Computed values

Compound, Space group, Functional, Calculated band gap [eV]
ZnInGaSe4, I-4, DD-r²SCANH with spin-orbit coupling, 2.35
K2ZnOS, Ima2, HSE06 hybrid DFT, 3.60